| formula | symmetry | case | theory | remark | E$_{vac}$ − E$_F$ [eV] |
|---|---|---|---|---|---|
| CoAl3 | P63/mmc | (0001) surface, 11.2 Å film | rVV10 | - | 3.8 |
| tetragonal Ti$_2$VC$_3$ | I4/mmm, No. 139 | (100) slab, thickness t = 9.0 Å | r2SCAN | - | 4.0 |
| Hf$_4$InC$_2$Sb | - | (11-20) slab, thickness ≈ 8 Å, indices referred to the ordered cell, P substituted for the outermost Sb | r2SCAN | - | 3.7 |
| orthorhombic Sn$_2$Te$_3$ | Pnma, No. 62 | freestanding sheet, 2 layers thick | vdW-DF3-opt2 | doubtful | 5.0 |
| tetragonal SrPt$_2$ZnGe | I-4m2, No. 119 | (100) slab, thickness t = 4.3 Å | HISS | doubtful | 3.5 |
| Sc3RuRh2Ga3 | P-62m | (10-10) surface, 18.9 Å film | HSE06 | - | 3.8 |
| hexagonal Mg$_2$NiSi | P6$_3$/mmc, No. 194 | (11-20) slab, thickness t = 4.1 Å | r2SCAN | - | 3.8 |
| CsPtF6 | R-3m | (11-20) surface, 12.0 Å film | r2SCAN+SOC | - | 8.0 |
| tetragonal MnNiN$_2$ | I-42d, No. 122 | (110) slab, thickness t = 9.0 Å | rev-vdW-DF2 | - | 5.3 |
| cubic ZrAuGa | F-43m, No. 216 | (110) slab, thickness t = 17.6 Å | HISS+SOC | - | 4.1 |
| Sr$_2$CuGe$_2$ | - | (010) slab, ca. 9 Å thick, in the ordered crystal's own setting | HSEsol | doubtful: this k-mesh is coarse for a metal | 2.8 |
| monoclinic ZrNbO$_4$ | C2/m, No. 12 | (001) slab, thickness t = 12.8 Å | r2SCAN-L | doubtful: a missing or small moment may come from starting with too little spin, or none | 2.4 |
| Y4Ag2InGa | R-3m | (11-20) surface, 10.2 Å film | HSE06 | - | 3.6 |
| orthorhombic Sc$_2$Se | Pnma, No. 62 | (100) slab, thickness t = 10.8 Å | r2SCAN+D3(BJ)-ATM | - | 3.5 |
| TaZn8 | I4/mmm | (100) surface, 12.3 Å film | r2SCAN | - | 4.3 |
| MgZrSn | - | (001) slab, thickness ≈ 8 Å, indices referred to the ordered cell, Ge substituted for the outermost Sn | LDA | - | 4.3 |
| orthorhombic GeSiCSn | Pmm2, No. 25 | (010) slab, thickness t = 5.6 Å | HSE06 | - | 4.6 |
| CuAl4 | R-3m | (0001) surface, 11.1 Å film | HSE06 | - | 4.0 |
| tetragonal Zr$_5$AlPb$_2$ | I4/mcm, No. 140 | (101) slab, thickness t = 9.9 Å | r2SCAN | - | 3.6 |
| hexagonal SrZnGa | P6$_3$/mmc, No. 194 | (11-20) slab, thickness t = 6.8 Å | PBEsol | - | 3.4 |
| hexagonal Ta$_2$Fe$_3$Co | P6$_3$/mmc, No. 194 | (10-10) slab, thickness t = 12.2 Å | LDA | doubtful | 4.1 |
| HfPdNiAl | P63mc | (11-20) surface, 10.4 Å film | r2SCAN | - | 4.4 |
| Nb8Ni | I4/mmm | (100) surface, 9.6 Å film | HISS | - | 3.6 |
| Sc5RhAg4 | P4/mmm | (101) surface, 6.5 Å film | PBEsol | - | 3.4 |
| orthorhombic Pd$_2$B | Pnnm, No. 58 | (010) slab, thickness t = 7.6 Å | HSE06 | - | 4.5 |
| RbK2PtO4 | I-4m2 | (100) surface, 15.8 Å film | PBEsol | - | 4.5 |
| rhombohedral CoNi$_3$Cu$_3$ | R3m, No. 160 | (11-20) slab, thickness t = 6.2 Å | GAM | - | 4.2 |
| NbNi3 | - | (001) film, about 14 Å thick, with Ta for the outermost Nb | PBEsol | - | 4.5 |
| tetragonal Mo$_2$Ni | I4/mcm, No. 140 | (101) slab, thickness t = 5.5 Å | LDA | - | 4.8 |
| cubic TiMnRuSn | F-43m, No. 216 | (110) slab, thickness t = 4.3 Å | r2SCAN | doubtful | 4.2 |
| hexagonal Y$_2$Co$_3$Ge | P6$_3$/mmc, No. 194 | (10-10) slab, thickness t = 9.0 Å | HSE06 | - | 2.9 |
| LaScPd2Ga2 | P-3m1 | (10-10) surface, 15.4 Å film | mBEEF | - | 4.3 |